O_i point defect near the interface of a-HfO₂ on a-SiO₂, a-SiO₂, 5.0 Å from interface 1, bonding 1 O + 1 Si (charge 0) / 2 Si (charge -2) by HSE06 (remark: one site in one model; a metastable level; this method missed its lab check; includes rebonding) → vertical transition level relative to the a-HfO₂ valence band maximum, q = -2 → -1 1.53 eV, E_relax after vertical transition (-2 → -1) 1.97 eV, mass-weighted distortion ΔQ (-1/-2) 7.8 amu^½ Å